Calculated properties

compound	space group	method	remark	maximum zone-center phonon frequency (no LO-TO splitting) [1/cm]
Cu3S2Se	R3m	DFT-PBEsol	without LO-TO splitting	334